Computed values

DFT-HSE06 gives a neutral missing Ir atom (next to 10 Ir and 2 Pt) in Ir7Pt in Fm-3m, #225 (Ir-rich limit, 32-atom supercell) (remark: doubtful: it includes the strain energy of another functional's geometry) a formation energy E_f of 1.41 eV.
DFT-PBEsol gives a neutral missing Zr atom (20-fold site) in ZrCuAl2 in C2/m, #12 (36-atom host supercell, chemical potentials taken from the elemental phases) a formation energy E_f of 3.34 eV.
r²SCAN+rVV10 predicts that neutral antisite Zn on the Cr sublattice in Zn2Cr3AlSe8 in R-3m, #166 (28-atom host supercell, chemical potentials taken from the elemental phases) (remark: doubtful: it includes the strain energy of another functional's geometry) has a formation energy E_f of 1.67 eV.
DFT-PBEsol predicts that the neutral Ga self-interstitial in In3GaPSb3 in R3m, #160 (32-atom host supercell, chemical potentials taken from the elemental phases) has a formation energy E_f of 1.17 eV.
SevenNet-l3i5 (machine-learned potential) predicts that neutral antisite Ga on the As sublattice (next to 4 Al) in Ga3AlP3As in Pmm2, #25 (32-atom host supercell, chemical potentials taken from the elemental phases) has a formation energy E_f of 2.39 eV.
DFT-PBEsol gives a neutral Zn-on-Mg antisite in Sr5MgZn2 in Fmmm (32-atom cell, from the pure elements) a formation energy E_f of -0.03 eV.
DFT (LDA) predicts that a neutral missing Te atom in ordered CdS0.75Te0.25 in P-4m2, #115 (32-atom host supercell, chemical potentials taken from the elemental phases) (remark: doubtful: it includes the strain energy of another functional's geometry) has a formation energy E_f of 2.93 eV.
DFT-r2SCAN predicts that a neutral missing Br atom (site 3 of 3) in ordered K0.4Li0.6Br in C2/m, #12 (30-atom host supercell, chemical potentials taken from the elemental phases) (remark: doubtful: it includes the strain energy of another functional's geometry) has a formation energy E_f of 4.71 eV.